{"compound": "initially bare TiN(100) after substitution of 1.4 N/nm² by O", "system": "lateral cell area of 0.71 nm²", "method": "r²SCAN+rVV10", "average Bader charge, before surface modification, on surface Ti atoms that receive 1 added O [e]": 1.83, "mean QTAIM (Bader) atomic charge of surface Ti in the modified surface, 1 added O attached [e]": 1.82, "avg. Ti-N back bond length, surface before modification, intact bonds, surface Ti with 1 added O [Å]": 2.091, "mean Ti–N back-bond length after modification, intact back bonds of surface Ti bonded to 1 added O [Å]": 2.066}
{"compound": "trigonal Al3Ni2", "space_group": "P-3m1, No. 164", "system": "0.2 atomic percent excess nickel", "method": "PBEsol + transition-state theory with r²SCAN vibrations", "remark": "the same calculation in r2SCAN missed its lab check on diffusion in compounds; leaves out a mechanism that could be faster; a lower path may exist", "Ea(Ni, ∥ c, 300 °C) for net transport, non-tracer [eV]": 3.86, "log10 of the mass-transport (non-tracer) diffusion coefficient of Ni along the c axis in cm²/s at 100 °C": -50.1, "log10 of the mass-transport (non-tracer) diffusion coefficient of Ni along the c axis in cm²/s at 300 °C": -31.9, "log10 of the mass-transport (non-tracer) diffusion coefficient of Ni along the c axis in cm²/s at 400 °C": -26.9}
{"compound": "near-interface Ge vacancy in a pseudomorphic Si0.5Ge0.5/Si(001) heterostructure", "system": "0.7 Å into the Si0.5Ge0.5 from interface 1, at a site bonded to 1 Ge + 3 Si, Fermi level at the VBM of Si0.5Ge0.5, against Ge", "method": "HISS", "remark": "one site in one model; includes a wider rearrangement of the stack; not checked against measurements", "E_f (q = -2) [eV]": 5.20}
{"compound": "monoclinic ordered In0.125Al0.875N", "space_group": "Cm, No. 8", "system": "C_i, ordered phase of the alloy", "method": "DFT (r2SCAN)", "nearest-neighbour C–N distance, charge state +4 [Å]": 1.38, "nearest-neighbour C–N distance, charge state +2 [Å]": 1.18, "nearest-neighbour C–N distance, charge state +1 [Å]": 1.25, "nearest-neighbour C–N distance, charge state 0 [Å]": 1.32, "nearest-neighbour C–N distance, charge state -1 [Å]": 1.39, "nearest-neighbour C–N distance, charge state -2 [Å]": 1.55}
{"compound": "gaseous iPrCp", "system": "name: isopropylcyclopentadienyl radical", "method": "binary-encounter-Bethe (BEB) theory on Hartree-Fock orbitals with an ωB97M-V threshold", "remark": "not checked against measurements; its ionization threshold is unsure", "electron-impact TICS at 8 eV [Å²]": 0.0179, "electron-impact TICS at 10 eV [Å²]": 0.499, "electron-impact TICS at 12 eV [Å²]": 1.10, "electron-impact TICS at 15 eV [Å²]": 2.56, "electron-impact TICS at 20 eV [Å²]": 6.37, "electron-impact TICS at 30 eV [Å²]": 12.3}
{"compound": "cubic Ir", "space_group": "Fm-3m, No. 225", "system": "under isotropic tensile stress", "method": "DFT (r2SCAN)", "remark": "past the first instability in r2SCAN", "Ir–Ir distance for the most elongated neighbor pair under 8% average linear strain [Å]": 2.935, "Ir–Ir distance for the most elongated neighbor pair under 10% average linear strain [Å]": 2.990, "Ir–Ir distance for the most elongated neighbor pair under 12% average linear strain [Å]": 3.044, "Ir–Ir distance for the most elongated neighbor pair under 14% average linear strain [Å]": 3.098, "Ir–Ir distance for the most elongated neighbor pair under 16% average linear strain [Å]": 3.153, "Ir–Ir distance for the most elongated neighbor pair under 18% average linear strain [Å]": 3.207}
{"compound": "polar orthorhombic (Pca21) ZrO2 with Sr on 3.12% of the cation sites and compensating vacancies on 1.56% of the O sites", "system": "(001) film at +2% biaxial strain, one quasi-random Zr31SrO63 cell, uniform polarization reversal with oxygen crossing the cation planes, through Pbcm", "method": "DFT (r2SCAN)", "remark": "not checked against measurements", "activation barrier for ferroelectric switching [meV per formula unit]": 153.2, "energy of the switched state referenced to the as-built state, dopants staying on the same sites [meV per formula unit]": 0.0, "spontaneous polarization Ps (half the switched charge along c) [μC/cm2]": 70.4}
{"compound": "bare W(110) surface", "system": "reaction MoF6 → MoF5* + F* at a full inhibitor layer of bis(dimethylamino)dimethylsilane (bound by SiMe2(NMe2)2 → SiC4H12N* + C2H6N*; 1.3 per nm²), lateral cell area: 1.48 nm²", "method": "optB88-vdW//r²SCAN+rVV10", "remark": "not checked against measurements; other bonds change too; the inhibitors move aside, over an unknown barrier", "ΔE, separated reactants → adsorbed products [eV]": -3.79}
{"compound": "amorphous SiOₓ with x = 1.75 (modelled as Si40O70)", "system": "reaction Si-O + NH3 → Si-NH2 + H-O of one molecule with one Si-O bond, at one 1.63 Å bond picked for a low product, with the attacked Si bonded to 4 O, and the leaving O to 2 Si at an angle of 139° to the bond, in the product", "method": "r²SCAN+rVV10", "remark": "the glass is a bond-switching model", "partial charge of the attacked silicon from Bader analysis [e]": 3.23, "Bader charge on the leaving O atom [e]": -1.49, "Bader charge on the N atom of the molecule [e]": -1.65, "net atomic charge of the transferred H from Bader analysis [e]": 0.65}
{"compound": "a-In–Ga–Zn–O with cation ratio In:Ga:Zn = 1:3:2", "system": "O atom (bonded to 2 Ga and 2 Zn at 1.90 to 2.06 Å), melt-quench model no. 1, without defects", "method": "HSE06 on r²SCAN geometries", "remark": "such values missed their lab check; a learned potential made the glass", "¹⁷O C_Q [MHz]": 3.42}
{"compound": "monoclinic HfO2(-111) with hydroxyl coverages of 2.3 OH/nm² (terminal) and 2.3 OH/nm² (bridging)", "system": "reaction O-H* + O-HfBr3* → (O)2HfBr2* + HBr (later ligand exchange; following O-H* + HfBr4 → O-HfBr3* + HBr; the grafted Hf is bonded to two O and one OH of the surface), 1.31 nm² slab cell", "method": "ωB97M-V//r²SCAN+rVV10", "remark": "r2SCAN+rVV10 missed its lab check on barriers; a lower path may exist; other bonds change too; the saddle may be that of another motion", "activation energy barrier (Ea) [eV]": 2.13, "activation energy of the reverse reaction starting from the adsorbed products [eV]": -0.03, "overall reaction barrier, maximum energy rise from any state to a subsequent state, including product desorption [eV]": 2.68}
{"compound": "bare Cu(111)", "system": "reaction CoCp2 → C10H9Co* + H* (by C-H scission; CoCp2 = bis(cyclopentadienyl)cobalt), 0.88 nm² cell", "method": "rev-vdW-DF2//r²SCAN+rVV10", "remark": "r2SCAN+rVV10 missed its lab check on barriers", "activation barrier relative to the adsorbed state [eV]": 1.07, "apparent activation energy relative to the separated reactants [eV]": 0.00}